Calculated properties

Calculations on the reaction RhCl(PF3)2* → RhCl(PF3)* + PF3* on Rh(111) precovered with 6.4 CH3 per nm² (1.57 nm² cell) with rev-vdW-DF2 (remark: the barrier may be too high, as the path starts above the reactants' lowest state) yield a Rh-P distance in the transition state (breaking bond) of 3.13 Å, a magnitude of the transition state's imaginary frequency (rigid slab) of 73 cm-1, a net Bader charge on the adsorbate in the transition state of -0.43 e and a zero-point correction to the forward barrier of -0.02 eV.